Compound & Space group & Case & Functional & Remark & Result & experimental value \\
\hline
Ac$_{2}$NOCl & P3m1 & - & HISS & - & calculated largest gap near E$_{F}$ 3.130 eV; calculated ε(lowest unoccupied) − ε(highest occupied) 3.130 eV & - \\
SrI$_{2}$ & R$\bar{3}$m & substitutional Br impurity at the I site (Br$_\text{I}$) (site 2 of 2), 1 out of 16 & DD-PBE0 & - & calculated largest gap near E$_{F}$ 5.955 eV; calculated ε(lowest unoccupied) − ε(highest occupied) 5.955 eV & - \\
Ca2SnO4 & Pbam & Ge substituting for Sn, 1 in 8 & HSE06 & - & calculated largest gap near E$_{F}$ 4.514 eV; calculated ε(lowest unoccupied) − ε(highest occupied) 4.514 eV & undoped Ca2SnO4 (Pbam): band gap = 5.05 eV \\
stannite Cu$_{2}$ZnSiTe$_{4}$ & - & substitutional Fe impurity at the Cu site (Fe$_\text{Cu}$), 1 out of 8 & HSE06 & - & calculated largest gap near E$_{F}$ 0.876 eV; calculated ε(lowest unoccupied) − ε(highest occupied) 0.876 eV; M$_{tot}$ per cell 3 μ_B; maximum atom-resolved spin moment 2.849 μ_B & undoped Cu2ZnSiTe4 (stannite, I-42m): band gap = 1.47 eV (300 K, direct) \\
InGaB$_{2}$N$_{4}$ & I$\bar{4}$2m & neutral B vacancy (V$_\text{B}$), simulation box of 32 atoms & HSE06 & - & calculated largest gap near E$_{F}$ 2.058 eV; calculated ε(lowest unoccupied) − ε(highest occupied) 0.000 eV & - \\
bixbyite Gd$_{2}$O$_{3}$ & - & substitutional P impurity at the O site (P$_\text{O}$), 1 out of 24 & HSE06 & doubtful & calculated largest gap near E$_{F}$ 1.803 eV & undoped Gd2O3 (bixbyite, Ia-3): band gap = 5.3 eV \\
ZnTiNb$_{2}$O$_{8}$ & P2 & - & mBEEF & - & calculated largest gap near E$_{F}$ 2.985 eV; calculated ε(lowest unoccupied) − ε(highest occupied) 2.985 eV & - \\
CdI2-type SiS$_{2}$ & - & - & M11 & - & calculated largest gap near E$_{F}$ 6.608 eV; calculated ε(lowest unoccupied) − ε(highest occupied) 6.608 eV & - \\
Sc$_{5}$AlN$_{6}$ & Pmmm & neutral Sc vacancy (V$_\text{Sc}$) (site 1 of 3), simulation box of 48 atoms & HSE06 & doubtful: the run may have ended in a false, metastable or unconverged electronic or spin state & calculated largest gap near E$_{F}$ 1.443 eV; M$_{tot}$ per cell 0.250 μ_B; maximum atom-resolved spin moment 0.020 μ_B & - \\
CuC$_{2}$N$_{3}$ & Cmcm & substitutional Pd impurity at the Cu site (Pd$_\text{Cu}$), 1 out of 6 & HSE06+D3(BJ) & doubtful & calculated largest gap near E$_{F}$ 1.900 eV; M$_{tot}$ per cell 1 μ_B; maximum atom-resolved spin moment 0.779 μ_B & - \\
lead cadmium iodide PbCdI₄ & C2/m & Al at the Cd position (AlCd), 1 in every 6 substituted & rVV10 & - & calculated largest gap near E$_{F}$ 1.094 eV; calculated ε(lowest unoccupied) − ε(highest occupied) 0.000 eV & - \\
RbTaP$_{2}$O$_{8}$ & C2/m & - & HSE06 & - & calculated largest gap near E$_{F}$ 5.084 eV; calculated ε(lowest unoccupied) − ε(highest occupied) 5.084 eV & - \\